[SevenNet-0 (machine-learned potential)] KHI2 in R-3m (remark: doubtful: it relaxed to a cell whose proportions differ from the given one's by over 8%): volume = 50 Å³ per atom